Simulation summary

Within rVV10, a 2D slab of TiP2O6F2 (space group No. 147) (1 layer) is found to have a calculated band gap of 3.17 eV. Within BLYP, L12 CrCo3 is found to have a calculated band gap of 0.00 eV. The (010) surface of CaGa4 (space group C2/m) (12.1 Å film) was studied in DFT-HSE06, where its calculated band gap equals 0.00 eV. Within GW (G₀W₀@r2SCAN), BiSbGeO5 (space group No. 8) is found to have a calculated band gap of 3.76 eV. Within DFT-HSE06, Be2SnPbSb4 (space group No. 82) is found to have a calculated band gap of 0.00 eV. Within sX-LDA, AuI (gold monoiodide) (space group No. 12) is found to have a calculated band gap of 2.15 eV. Fr4RbBr5 (space group No. 71) was studied in sX-LDA, where its calculated band gap equals 4.44 eV. The (010) surface of Ag2Se (silver(I) selenide) (space group No. 62) (9.6 Å film) was studied in HISS+SOC, where its calculated band gap equals 1.82 eV. Experiment gives bulk Ag2Se (orthorhombic, P212121) a band gap of 0.15 eV. The (110) surface of Ti2Fe (space group No. 139) (8.3 Å film) was studied in rMS-RPBEl, where its calculated band gap equals 0.00 eV. Mn3Si4 (space group No. 139) was studied in DFT-HSE06, where its calculated band gap equals 0.00 eV. Within r2SCAN+SOC, the (010) surface of Ba3Zn4Ge2 (space group No. 12) (4.4 Å film) is found to have a calculated band gap of 0.00 eV. Within DFT-PBEsol, the (101) surface of MnFeAl4 (space group No. 123) (5.6 Å film) (remark: doubtful) is found to have a calculated band gap of 0.00 eV. Within DFT-HSE06, the (100) surface of LaAu3Al3 (space group No. 59) (8.8 Å film) is found to have a calculated band gap of 0.00 eV. Within OFR2, the (100) surface of Nb3Rh7 (space group No. 12) (20.6 Å film) is found to have a calculated band gap of 0.00 eV. The (110) surface of RbTlS (space group No. 12) (8.4 Å film) was studied in GW (G₀W₀@r2SCAN), where its calculated band gap equals 3.02 eV. Within r2SCAN+D3(BJ), the (001) surface of MgB2C2 (space group No. 58) (8.3 Å film) is found to have a calculated band gap of 1.66 eV. Within DFT-HSE06, the (10-11) surface of SrLa2 (space group No. 164) (18.6 Å film) is found to have a calculated band gap of 0.00 eV. Within DFT (LDA), the (100) surface of CsRbOsO4 (space group I-4) (16.6 Å film) is found to have a calculated band gap of 0.81 eV. Within DFT-HSE06, the (100) surface of Sr2MnO3F (space group P4/nmm) (7.6 Å film) (remark: not the ground state) is found to have a calculated band gap of 1.98 eV. The (010) surface of Ta11Nb (space group No. 65) (20.9 Å film) was studied in rev-vdW-DF2, where its calculated band gap equals 0.00 eV. The (11-20) surface of Ba2AuN (space group No. 160) (6.0 Å film) was studied in DFT-r2SCAN, where its calculated band gap equals 0.74 eV. The (010) surface of Ni2Si (space group Pmmn) (5.6 Å film) was studied in HSEsol, where its calculated band gap equals 0.00 eV. Measurements on bulk Ni2Si (Pnma) find a band gap of 0 eV (metallic, no gap). The (010) surface of In2AlN2P (space group Imm2) (10.0 Å film) was studied in DFT-HSE06, where its calculated band gap equals 0.00 eV. Within HISS, the (10-10) surface of SrIrRh2Ga4 (space group No. 166) (6.1 Å film) is found to have a calculated band gap of 0.00 eV. Within HSE06+D3(BJ), AsSeCl (space group P3m1) is found to have a calculated band gap of 1.69 eV. Within WC, CuAuLi8 (space group No. 88) is found to have a calculated band gap of 0.00 eV. Within rev-vdW-DF2, ZrHf2SeS5 (space group Cm) is found to have a calculated band gap of 0.74 eV. Within DFT-HSE06, a (100) film of CaPd4In2 (about 8 Å thick (on the ordered crystal's own axes)) is found to have a calculated band gap of 0.00 eV. A (100) slab of KAgF5 (about 13 Å thick (on the ordered crystal's own axes), with Br for the outermost F) was studied in DFT-HSE06, where its calculated band gap equals 0.00 eV. Within r2SCAN+D3(BJ), the (010) surface of Ga5PAs3Sb (space group No. 44) (4.0 Å film) is found to have a calculated band gap of 1.26 eV. Within DFT (LDA), the (010) surface of ZrCoSi (space group No. 11) (3.8 Å film) is found to have a calculated band gap of 0.00 eV. CaRuAsF (space group No. 129) was studied in DFT-HSE06, where its calculated band gap equals 0.00 eV.